At the DFT-r2SCAN level, B₃O₄F (Ama2) shows an ε_elec from r2SCAN of 2.78.